First-principles data

At the PET-MAD-S 1.6 (machine-learned potential) level, Ba2BeAs2 (Cmc21) shows a shear modulus (Hill average) of 20.75 GPa, a Young's modulus (Hill average) of 52.48 GPa, a highest zone-centre vibration of the computed cell of 504.0 cm⁻¹, a Poisson's ratio (Hill average) of 0.265, a longitudinal speed of sound in a polycrystal of 3.723 km/s and a transverse speed of sound in a polycrystal of 2.106 km/s.
According to Stillinger-Weber (force field), Zn7SeS5Te (Cm) has a shear modulus (Hill average) of 32.40 GPa, a Young's modulus (Hill average) of 86.30 GPa, a highest zone-centre vibration of the computed cell of 453.6 cm⁻¹, an energy of mixing from Zn7Se6Te and Zn7S6Te in the Imm2 structure of 3.536 meV/atom, a Poisson's ratio (Hill average) of 0.332 and a longitudinal speed of sound in a polycrystal of 5.340 km/s.
According to PET-MAD-S 1.6 (machine-learned potential), ordered HgS0.6Te0.4 (I-4m2) has a shear modulus (Hill average) of 13.41 GPa, a Young's modulus (Hill average) of 36.73 GPa, an elastic constant C11 of 73.25 GPa, an elastic constant C12 of 27.14 GPa, an elastic constant C13 of 41.82 GPa and an elastic constant C33 of 53.84 GPa.
At the PET-OMat-S (machine-learned potential) level, ordered Al0.6Ga0.4P0.2As0.8 (Imm2) shows a shear modulus (Hill average) of 40.70 GPa, a Young's modulus (Hill average) of 101.5 GPa, a Poisson's ratio (Hill average) of 0.247, a Vickers hardness (empirical estimate) of 6.146 GPa, a longitudinal speed of sound in a polycrystal of 5.527 km/s and a transverse speed of sound in a polycrystal of 3.202 km/s.
At the DFT (r2SCAN) level, GaBiO4 (Cmmm) shows a shear modulus (Hill average) of 86.07 GPa, a Young's modulus (Hill average) of 223.4 GPa, a Poisson's ratio (Hill average) of 0.298, a longitudinal speed of sound in a polycrystal of 6.103 km/s, a transverse speed of sound in a polycrystal of 3.276 km/s and an elastic Debye temperature of 478.0 K.
At the PET-OMat-S+D3(BJ) (machine-learned potential) level, K2ThBr6 (P-31m) shows a shear modulus (Hill average) of 3.51 GPa, a Young's modulus (Hill average) of 9.29 GPa, an elastic constant C11 of 19.52 GPa, an elastic constant C12 of 7.85 GPa, an elastic constant C13 of 3.78 GPa and an elastic constant C33 of 12.28 GPa.
According to DFT-PBEsol, K3RbF4 (Cmmm) has a shear modulus (Hill average) of 16.95 GPa, a Young's modulus (Hill average) of 43.18 GPa, a Poisson's ratio (Hill average) of 0.274, a longitudinal speed of sound in a polycrystal of 4.288 km/s and a transverse speed of sound in a polycrystal of 2.392 km/s.
At the PET-OMAD-S (machine-learned potential) level, CaMg2NSb (P4/mmm) shows a shear modulus (Hill average) of 58.10 GPa, a Young's modulus (Hill average) of 137.3 GPa, an elastic constant C11 of 137.2 GPa, an elastic constant C12 of 60.86 GPa, an elastic constant C13 of 26.50 GPa and an elastic constant C33 of 146.2 GPa.
According to GAM, Rb4AuBr3 (Cmmm) has a shear modulus (Hill average) of 6.34 GPa, a Young's modulus (Hill average) of 16.32 GPa, a Poisson's ratio (Hill average) of 0.287, a longitudinal speed of sound in a polycrystal of 2.396 km/s and a transverse speed of sound in a polycrystal of 1.309 km/s.
At the MACE-MPA-0 (machine-learned potential) level, Ca2HfNbSb4 (P2/m) shows a shear modulus (Hill average) of 28.93 GPa, a Young's modulus (Hill average) of 73.49 GPa, a Poisson's ratio (Hill average) of 0.270, a longitudinal speed of sound in a polycrystal of 3.788 km/s, a transverse speed of sound in a polycrystal of 2.125 km/s and an elastic Debye temperature of 234.2 K.
At the rVV10 level, magnesium gallium selenide (R-3m) shows a shear modulus (Hill average) of 17.60 GPa, a Young's modulus (Hill average) of 45.46 GPa, an elastic constant C11 of 78.25 GPa, an elastic constant C12 of 33.11 GPa, an elastic constant C13 of 14.90 GPa and an elastic constant C33 of 55.43 GPa.
At the PET-OMat-S (machine-learned potential) level, ZnGa2SSe3 (P1) shows a shear modulus (Hill average) of 25.44 GPa, a Young's modulus (Hill average) of 62.44 GPa, a Poisson's ratio (Hill average) of 0.227, a longitudinal speed of sound in a polycrystal of 3.945 km/s, a transverse speed of sound in a polycrystal of 2.343 km/s and an elastic Debye temperature of 266.8 K.
According to SevenNet-0 (machine-learned potential), Sr2Cd2In6O12Te (Fmm2) has a shear modulus (Hill average) of 12.56 GPa, a Young's modulus (Hill average) of 34.97 GPa, a highest zone-centre vibration of the computed cell of 601.2 cm⁻¹, a Poisson's ratio (Hill average) of 0.393, a longitudinal speed of sound in a polycrystal of 3.954 km/s and a transverse speed of sound in a polycrystal of 1.663 km/s.
At the PET-OMat-S (machine-learned potential) level, wolframite-type gallium tantalate shows a shear modulus (Hill average) of 82.49 GPa, a Young's modulus (Hill average) of 216.7 GPa, a Poisson's ratio (Hill average) of 0.313, a longitudinal speed of sound in a polycrystal of 6.192 km/s, a transverse speed of sound in a polycrystal of 3.229 km/s and an elastic Debye temperature of 483.5 K.
At the PET-MAD-S 1.6 (machine-learned potential) level, Mg7In (P-6m2) shows a shear modulus (Hill average) of 20.45 GPa, a Young's modulus (Hill average) of 52.41 GPa, an elastic constant C11 of 68.64 GPa, an elastic constant C12 of 29.51 GPa, an elastic constant C13 of 23.78 GPa and an elastic constant C33 of 68.51 GPa.
At the DFT-PBEsol level, ScZn2BiO6 (R3) shows a shear modulus (Hill average) of 63.66 GPa, a Young's modulus (Hill average) of 168.8 GPa, an elastic constant C11 of 269.9 GPa, an elastic constant C12 of 136.9 GPa and an elastic constant C13 of 108.8 GPa.